| Compound | Symmetry | Functional | Result |
|---|---|---|---|
| rhombohedral Sn$_3$Zn$_2$Te$_5$ | #166 | HSE06 | calculated band gap 0.00 eV |
| tetragonal Tm$_2$PdPtP$_2$ | #115 | r²SCAN | volume 20.0 Å³ per atom |